Computed values

compound  symmetry  functional  result
GaScO₃  #185  HSE  lattice thermal conductivity along the a axis at 300 K from the Boltzmann transport equation with HSE06 11.75 W/m·K; HSE06 phonon thermal conductivity in the b direction at 300 K from Boltzmann transport theory 11.75 W/m·K; lattice thermal cond. κ_latt ∥ c (T = 300 K, HSE06, Boltzmann eq.) 12.09 W/m·K; Λ50 at 300 K (phonon BTE, HSE06) 52.9 nm; orientation-averaged phonon thermal conductivity at 300 K excluding phonon-isotope scattering (BTE with the HSE06 hybrid functional) 12.08 W/m·K; 4-phonon scattering normalised by total scattering for heat-transporting modes at 300 K (phonon Boltzmann equation, HSE06 hybrid DFT) 3.8 %
YMoN2  P-1  r²SCAN  density 7.44 g/cm3; decomposition energy (negative if stable) 160 meV atom⁻¹; cohesive energy 5.98 eV atom⁻¹